1. ordered MgSe0.5Te0.5 (R-3m), under uniaxial strain of +1% in the [1-100] direction, other dimensions fixed: PET-OMat-S (machine-learned potential) (remark: without LO-TO splitting) top zone-centre optical mode 292 cm^-1
2. Hf2TiSSe5 (Cm), at 6 gigapascals: HSE06+D3(BJ) average volume per atom 20.1 Å³ per atom
3. ordered Hg0.4Cd0.6S0.4Te0.6 (Imm2), cell parameters taken from Hg2Zn3S2Te3: HISS computed band gap 1.14 eV
4. LaPdInGa2 (I-4m2), on the lattice of LaPdHgGa2: HSE lowest zone-center optical phonon frequency (negative if imaginary) 34.11 cm^-1